With LDA, we obtain for a (111) slab of vacancy-ordered double perovskite cesium hexabromotellurate(IV) (thickness t = 12.6 Å) (remark: doubtful: it includes the strain energy of another functional's geometry) a surface energy σ of 0.11 J/m^2.